With r2SCAN, we obtain for the (100) facet of Ru2CaAs2 (space group I4/mmm) (thickness t = 4.2 Å) a work function φ of 4.28 eV.
With HSE06, we obtain for Ni3Pt3Fe2 (space group F222) (remark: doubtful: the cells may be in different spin or electronic states, so their differences needn't come from the stated change) a near-Fermi-level density of states (DOS, window half-width ≈ 0.4 eV) of 0.236 states/eV per atom and a spin polarization near EF of -28.60 %.
Calculations on the (010) surface of Mg3ZnO4 (space group Cm) (8.2 Å film) with MACE-MPA-0 (machine-learned potential) yield a surface energy σ of 1.25 J/m^2.
With HSE06, we obtain for Bi4Ga4CdS (space group R3m) a calculated energy gap of 0.00 eV.